Crystal; Symmetry; Case; Functional; Remark; Surface energy σ [J/m^2]
AgHg2BS4(110); Pmn21, #31; -; r2SCAN+rVV10; perhaps lowered by a distortion; 0.34
ilmenite-type ZnTiO3; R-3; (10-14) surface; r2SCAN+rVV10; -; 1.13
Sr2NbO4(010); Cmce, #64; -; r²SCAN; -; 0.84
Sc2Ni5B4(001); C2/m, #12; non-spin-polarized; r²SCAN; -; 1.73
HoCuAl(11-20); P-62m, #189; -; r²SCAN; -; 1.51
Nb5In(21-1); C2/m, #12; -; r²SCAN; -; 2.07
Ta4NiAl; P4/mcc; (211) surface, no spin; r²SCAN; -; 2.66
chalcopyrite CdGeP2; I-42d; (001) surface; r²SCAN; -; 0.83